Simulation summary

crystal	case	functional	remark	reactant-state energy relative to the separated neutral dangling bond, H2 gas molecule and hole at the top of the GaAs valence band [eV]	ΔE of the transition state vs. lone neutral DB, free H2 and one hole at E_VBM(GaAs) [eV]	relative energy of the final state (zero = isolated neutral dangling bond + H2 gas + hole at EV of GaAs) [eV]
As_2O≡Ga• centre near the interface of Al2O3 on Ga-terminated GaAs(001)	0.8 Å into the GaAs from interface 1, the upper cation-terminated (001) face of GaAs against Al2O3, total charge +1, reaction: Ga-H + H on an anion → bare Ga + H2	r2SCAN	one path at one site in one model; not checked against measurements	-1.14	-0.46	-0.53
a Ga dangling bond (backed by three As) near the interface of HfO2 on GaAs(110)	1.0 Å into the GaAs from interface 2, the lower (110) face of GaAs against HfO2, total charge +1, reaction: Ga-H + H in a bond of the channel → bare Ga + H2	HSE06	one path at one site in one model; the bonds that change differ from those named; not checked against measurements	-1.25	-0.17	-0.90